First-principles data

alpha-Al2O3 (R-3c), Cu on Al's site, charge 0, spin 1, about C3 symmetry, nucleus: Al with 6 O at 1.84 to 1.98 Å, 3.24 Å from the atom with the most spin, mean of 3 alike by DD-PBE0 on HSE06 geometries (remark: the isotropic part lacks core polarization) -> ²⁷Al Fermi contact coupling A$_{iso}$ -1.79 MHz, ²⁷Al dipolar hyperfine coupling b (A$_{∥}$ = a$_{iso}$ + 2b) 0.47 MHz